Simulation summary

Crystal & Symmetry & Functional & Magnetic moment [Bohr magnetons per atom] \\
\hline
Rb3CdNp2O9 & P3m1 & r²SCAN+U & 0.00 \\
PtNi4Y & No. 65 & r2SCAN & 0.31 \\
LuWO4 & P2/c & r²SCAN+U & 0.00 \\
Mn3Ir & P21/m & r2SCAN & 0.00 \\
Au14CrMg & No. 123 & r2SCAN & 0.27 \\
PuCa2LiTe4 & No. 10 & r²SCAN+rVV10 & 0.00 \\
CaWF6 & R-3 & r²SCAN+U & 0.25 \\
Ni3Co2La & No. 51 & r2SCAN & 0.71 \\
GaCeSe2 & No. 11 & r2SCAN & 0.00 \\
Fe2Zr3Si4 & No. 12 & r2SCAN & 0.00 \\
Mn2TlCs3Br9 & No. 164 & r²SCAN+U+rVV10 & 0.00 \\
AgBiCu2F8 & I422 & r²SCAN+U & 0.00 \\